Calculated properties

Formula & Space group & Method & Electron-phonon resistivity at 300 K [μΩ cm] \\
\hline
molybdenum tantalum vanadium carbide (Mo₂TaVC₂) & Cm & PBEsol & 27.0 \\